Calculated properties

crystal & symmetry & system & functional & remark & result & experimental value \\
\hline
MgSb2F8 & C2/m & sheet, 1 layer & PET-MAD-S 1.6+D3(BJ) (machine-learned potential) & - & ΔH_f -2.77 eV atom⁻¹ & - \\
Ba2ScBiO6 & R-3 & - & r2SCAN & doubtful & effective mass of electrons 0.54 mₑ & - \\
Sc3As2(0 1 0) surface & Pnma & 3.9 Å film & r2SCAN+D3(BJ) & - & vacuum work function 3.42 eV & - \\
Cu2ZnSnS4 (copper zinc tin sulfide) & Pmn21 & vanadium at the Sn position, 1 in 4 & PBEsol & - & M_tot per cell 1 Bohr magnetons; largest atomic spin magnetic moment 1.001 Bohr magnetons & - \\
NaRaIrH6 & F-43m & (110) surface, 11.2 Å film & r2SCAN & - & γ_surf 0.37 J/m^2 & - \\
Ga5Al3Se4S4 & P3m1 & neutral Al antisite on the Ga site (site 2 of 5), 48-atom cell & HSE06+D3(BJ) & - & calculated largest energy gap near the Fermi level 1.598 eV; calculated energy gap between occupied and unoccupied states 1.598 eV & - \\
In2Si2O7 (indium disilicate) & Fd-3m & Te at the Si position, 1 in 8 & PBEsol & - & calculated largest energy gap near the Fermi level 1.077 eV; calculated energy gap between occupied and unoccupied states 1.077 eV & - \\
Sr3SeTe2 & Immm & - & SevenNet-0 (machine-learned potential) & - & V/N 35.8 A^3/atom & - \\
Ge2Sb4Se3Te5 & R3m & Sn at the Sb position (site 1 of 4), 25% Sn & LDA & - & calculated energy gap between occupied and unoccupied states 0.000 eV & - \\
Ti2Mn4Al3 & P-3m1 & neutral Ti vacancy, 36-atom cell, from the pure elements & PET-OMat-S (machine-learned potential) & - & energy of formation 2.80 eV & - \\
rock-salt lanthanum monosulfide & Fm-3m & neutral S vacancy, 32-atom cell & r2SCAN & - & mean density of states in a window of roughly ±0.4 eV centred on E_F 0.581 states/eV per atom & - \\
CaY2In9 & P4/mmm & neutral O interstitial, 24-atom cell & r2SCAN & - & largest atomic shift in the host crystal 0.157 Å & - \\
Ba3Zn2Ge4 & C2/m & (110) surface, 8.2 Å film & vdW-DF3-opt2 & - & mean density of states in a window of roughly ±0.2 eV centred on E_F 0.570 states/eV per atom & - \\
TiTaNb2Co8 & P3m1 & Fe at the Co position (site 4 of 4), 1 in 24 & r2SCAN+rVV10 & doubtful & mean density of states in a window of roughly ±0.4 eV centred on E_F 1.207 states/eV per atom; spin polarization ratio near the Fermi energy -19.15 %; M_tot per cell 36.6 Bohr magnetons; largest atomic spin magnetic moment 2.623 Bohr magnetons & - \\
Ca6PdBi2 & P-62m & (10-10) surface, 7.2 Å film & r2SCAN & - & calculated energy gap 0.00 eV & - \\
kyanite (Al2SiO5) & - & - & BLYP & doubtful: it includes the strain energy of another functional's geometry & ΔH_f -3.01 eV atom⁻¹ & formation enthalpy = -617.4 kcal/mol, or -3.347 eV/atom (kyanite) \\
ScPS4 (scandium thiophosphate) & P-1 & 2D sheet, 2 layers & HSE06+D3 & - & E_vac − E_CBM 4.15 eV & - \\
Zn8N4HF3 & C222 & - & MS1 & doubtful: the cell and its end members may not have kept one structure & ΔH_mix relative to Zn2NF (I41/amd) and Zn2NH (I41/amd) -6.075 meV per atom & - \\
MnCoZn2 & Pmmm & - & PBEsol & - & mean density of states in a window of roughly ±0.4 eV centred on E_F 0.721 states/eV per atom; spin polarization ratio near the Fermi energy -50.73 %; largest atomic spin magnetic moment 2.982 Bohr magnetons & - \\
Y2Cu2O5 & C2/m & (100) surface, 5.7 Å film & r2SCAN & - & mean density of states in a window of roughly ±0.2 eV centred on E_F 0.295 states/eV per atom & - \\
Cu2SnTeS2 & Cc & - & PBEsol & - & ΔH_mix relative to Cu2SnS3 (Cc) and Cu2SnTe3 (Cc) 16.91 meV per atom & - \\
Sn4GeSe5(1 0 0) surface & I4 & 13.9 Å film & r2SCAN & - & E_vac − E_CBM 3.77 eV & - \\
Sc3Ga(0001) surface & P63/mmc & 9.8 Å film & HSE06 & - & vacuum work function 3.76 eV & - \\
Mg4Sc3Ag(1 1 0) surface & P4/mmm & 4.9 Å film & r2SCAN & - & calculated energy gap 0.00 eV & - \\
Na2NiPbO4 & P2/m & - & LDA & - & largest atomic spin magnetic moment 1.500 Bohr magnetons & - \\
MnCoGe & Pnma & - & PBEsol & - & V/N 12.4 A^3/atom & - \\
PuOF (plutonium oxyfluoride) & P4/nmm & Cl at the O position, 1 in 8 & r2SCAN & doubtful & mean density of states in a window of roughly ±0.4 eV centred on E_F 0.431 states/eV per atom; spin polarization ratio near the Fermi energy 100 % & - \\
USb & Fm-3m & - & PBEsol & - & total magnetic moment per atom 1.31 μ_B/atom & - \\
Sc6IrAg5(0 1 0) surface & Cmmm & 14.3 Å film & MVS & - & mean density of states in a window of roughly ±0.2 eV centred on E_F 0.783 states/eV per atom & - \\
SrCu & Pnma & Hf at the Sr position (7-fold site), 1 in 16 & HSEsol & - & mean density of states in a window of roughly ±0.4 eV centred on E_F 0.516 states/eV per atom & - \\
KEuSiS4 & P21/m & Ga at the Si position, 1 in 4 & HSE06 & doubtful: the run may have ended in a false, metastable or unconverged electronic or spin state & mean density of states in a window of roughly ±0.4 eV centred on E_F 0.204 states/eV per atom; spin polarization ratio near the Fermi energy 83.39 % & - \\
MnAl6 & Cmcm & Cd at the Al position (site 1 of 3), 1 in 36 & optB88-vdW & - & mean density of states in a window of roughly ±0.4 eV centred on E_F 0.359 states/eV per atom & - \\